Calculated properties

HISS+SOC run on Tl2Cu2HfSe4(010) surface in C2/m, no. 12, thickness t = 3.8 Å finished: calculated band gap = 2.11 eV
r2SCAN meta-GGA run on ordered PdIn0.5Al0.5(110) surface in P4/mmm, no. 123, thickness t = 17.3 Å finished: calculated band gap = 0.00 eV
HSE06 hybrid DFT run on Cd8Zr3TiO16 in P2 finished: calculated band gap = 3.31 eV
HSE12s run on Ag3Cu, (110) slab, t_film ≈ 8 Å, surface ∥ parent {100}_cubic, outermost Ag → Zn finished: calculated band gap = 0.00 eV
HSEsol+SOC run on Hf2CoSn in P21/m, (010) surface, 5.4 Å film finished: calculated band gap = 0.00 eV
HSE06 hybrid DFT run on Ga2Ge2O7 in P21/c, (010) surface, 9.7 Å film finished: calculated band gap = 3.77 eV
HISS run on Ti2TaGe6 in C222, (001) surface, 13.5 Å film finished: calculated band gap = 0.00 eV
HISS run on YLuO3 in R-3, (0001) surface, 9.9 Å film finished: calculated band gap = 4.13 eV
HSE06 hybrid DFT run on PdAl2(110) surface in Fm-3m, no. 225, thickness t = 18.7 Å finished: calculated band gap = 0.00 eV
HSE03 run on ordered Sc0.2In0.6Al0.2N in Imm2, no. 44 finished: calculated band gap = 1.32 eV
HISS run on Pt2AgB in R3m finished: calculated band gap = 0.00 eV
SOGGA run on V11Cr in Cmmm, no. 65 finished: calculated band gap = 0.00 eV
HSE06 hybrid DFT run on FePtNi(001) surface in C2, no. 5, thickness t = 10.6 Å finished: calculated band gap = 0.00 eV
DFT (PBEsol) run on V3Ru4Ni in I4/mmm, no. 139 finished: calculated band gap = 0.00 eV
HSE06 hybrid DFT run on TiTa8(100) surface in I4/mmm, no. 139, thickness t = 4.9 Å finished: calculated band gap = 0.00 eV
HSE06+D3(BJ) run on TaMoS4 in Pmma, sheet, 1 layer finished: calculated band gap = 0.00 eV
HSE06 hybrid DFT run on BaV2O6 in C2/m, (010) surface, 5.6 Å film finished: calculated band gap = 4.70 eV
HSE06 hybrid DFT run on Co2Pt3Cu(101) surface in P4/mmm, no. 123, thickness t = 7.8 Å finished: calculated band gap = 0.00 eV
SCAN0 run on ordered CsBa0.5Sr0.5TeF in P4mm, no. 99 finished: calculated band gap = 2.59 eV
HSE06 hybrid DFT run on Hf2PdSi2(100) surface in C2/m, no. 12, thickness t = 17.9 Å finished: calculated band gap = 0.00 eV
rMS-RPBEl run on Hf2CN(101) surface in I41/amd, no. 141, thickness t = 8.1 Å finished: calculated band gap = 0.00 eV
DFT (PBEsol) run on ordered CuHg2AlTe0.5Se3.5 in Pm, no. 6 finished: calculated band gap = 0.00 eV
HSE06 hybrid DFT run on Ca2AlGeAs in P21/m, no. 11 finished: calculated band gap = 0.34 eV
HSE06@PBE run on PbCl2, (001) slab, thickness t ≈ 9 Å finished: calculated band gap = 4.38 eV